Computed values

rs-ZnO with 8.33 cation% Li and 8.33 cation% Y, fully relaxed Zn$_{40}$Li$_4$Y$_4$O$_{48}$ supercell, one special quasi-random structure / HSE06 on r²SCAN+rVV10 geometries (remark: the same calculation in r2SCAN+rVV10 missed its lab check) / relative energy with respect to the wurtzite phase: 156.2 meV per formula unit